DFT results

Bis(ethylcyclopentadienyl)ruthenium adsorbed on a full inhibitor layer of butanal (bound by butanal + H* → C4H9O*; 3.0 per nm²) on hydroxylated monoclinic ZrO2(-111), with 4.5 bridging OH per nm² (1.33 nm² cell, gas at 10 Pa) was studied in transition-state theory on HSE06-D3(BJ)//r2SCAN+rVV10 (remark: not checked against measurements; with estimated vibrations), where its log10(equilibrium coverage) of the molecularly adsorbed species at 250 °C, as a fraction of sites and with reactions neglected equals -7.9.

Within transition-state theory on HSE06-D3(BJ)//r2SCAN+rVV10, butanethiol adsorbed on a-SiO$_2$ in the dried state (surface concentration of free OH: 1.4/nm²) with Si sites that are strained and exposed (lateral cell area 1.45 nm², under 10 Pa of gas) (remark: not checked against measurements; one patch of a glass that a learned potential made; the slab has a lower form) is found to have a log10(equilibrium coverage) of the molecularly adsorbed species at 250 °C, as a fraction of sites and with reactions neglected of -2.8.